TiCoZnAl (space group F-43m, No. 216) was studied in r²SCAN, where its interband ε2 (0.5 eV) equals 37, its interband ε2 (0.75 eV) equals 22, its interband ε2 (1 eV) equals 26, its interband ε2 (1.25 eV) equals 43, its interband ε2 (1.5 eV) equals 43 and its interband ε2 (2 eV) equals 22. LaCoNiAs2 (space group P4/nmm, No. 129) was studied in HSE, where its theoretical band gap equals 0.00 eV.